Formula & Space group & Functional & Remark & Hole mass (harmonic mean over directions) [m_e] \\
\hline
triclinic AuSeCl & P$\bar{1}$ & rVV10 & doubtful & 1.677 \\